InB4N3P2 (Imm2, orthorhombic) / optB88-vdW / V/N: 10.3 Å3/atom
RbZnP (P63/mmc) / WC / direction-averaged hole mass mh (harmonic mean): 0.177 m_0
CsNaZn2P2 (P4mm, tetragonal) / HSE06 / V/N: 24.7 Å3/atom
Be2CdZn2Te5 (R3m, rhombohedral) / PBEsol / total (electronic + ionic) dielectric constant: 10.6
Zr4V2CN5 (P3m1) / SCAN (remark: doubtful: it includes the strain energy of another functional's geometry) / heat of formation: -1.37 eV atom⁻¹
Cd2AgZn (P4mm, tetragonal), on the lattice of Au2AgZn / HSE06 / calculated band gap: 0.00 eV
KNa2Sb (Fm-3m, cubic) / RPA@r²SCAN / heat of formation: -0.59 eV atom⁻¹
Ba2VO4 (I4/mmm, tetragonal), +2% biaxial strain in the (100) plane / r2SCAN / c-axis length: 13.31 Å / theoretical density: 5.924 g cm⁻³ / ⟨dNN⟩: 2.162 Å / shortest V–X distance (X in the first shell): 1.884 Å / largest V–ligand distance in the first coordination shell: 2.057 Å / strain perpendicular to the (100) plane: -1.131 %